Simulation summary

Crystal  System  Theory  Remark  Result
diffusion of P within the plane of the Σ3 (111)/[1-10] symmetric tilt GB of FCC Cu  -  DFT-PBEsol  the same calculation in r2SCAN missed its lab check  energy of substitutional P relative to the lowest-energy P configuration there 0.00 eV; energy of the P–vacancy complex on Cu sites above the most stable P configuration there 1.01 eV; relative energy of the P interstitial or interstitialcy, referenced to the most stable P state there 2.36 eV
P interface diffusion at the Ru(0001) ∥ TiN(111) CSL interface (N termination)  matched at 16:13 surface cells, rotated by 13.9°, TiN strained by 0.3% and 0.3%  RPBE  the same calculation in r2SCAN missed its lab check; an idealized interface  energy of substitutional P relative to the lowest-energy P configuration there 0.00 eV; energy of the P–vacancy complex on Ru sites above the most stable P configuration there 0.51 eV; relative energy of the P interstitial or interstitialcy, referenced to the most stable P state there 1.46 eV